First-principles data

At the RPBE//rev-vdW-DF2 level, an adlayer of dmbd on Al/Ru-terminated RuAl(110) (1.77 nm² cell, dmbd: 2,3-dimethylbutadiene) (remark: not checked against measurements) shows a ΔE_ads per adsorbate (mean, 0.6 nm^-2, negative = exothermic) of -0.78 eV, a ΔE_ads per adsorbate (mean, 1.1 nm^-2, negative = exothermic) of -0.76 eV, a ΔE_ads per adsorbate (mean, 1.7 nm^-2, negative = exothermic) of -0.60 eV, a ΔE_ads per adsorbate (mean, 2.3 nm^-2, negative = exothermic) of -0.48 eV and a ΔE_ads per adsorbate (mean, 3.9 nm^-2, negative = exothermic) of 0.95 eV.
According to RPBE//rev-vdW-DF2, an adlayer of vtms on Al/Cu-terminated η2-CuAl(001) (axes b < c < a) (1.23 nm² cell, vtms: vinyltrimethylsilane, SiC5H12) (remark: not checked against measurements; the surface itself rearranges; a forced packing, past saturation) has a ΔE_ads per adsorbate (mean, 4.1 nm^-2, negative = exothermic) of 1.73 eV.
At the optB88-vdW//rev-vdW-DF2 level, NO/Ti₅Si₃(0001), Si/Ti-terminated surface (supercell area of 1.44 nm²) (remark: not checked against measurements; the program warned about an electronic state) shows a ΔE_ads per adsorbate (mean, 0.7 nm^-2, negative = exothermic) of -4.68 eV, a ΔE_ads per adsorbate (mean, 1.4 nm^-2, negative = exothermic) of -4.68 eV, a ΔE_ads per adsorbate (mean, 4.2 nm^-2, negative = exothermic) of -3.61 eV, a ΔE_ads per adsorbate (mean, 5.6 nm^-2, negative = exothermic) of -3.33 eV and a ΔE_ads per adsorbate (mean, 6.9 nm^-2, negative = exothermic) of -3.13 eV.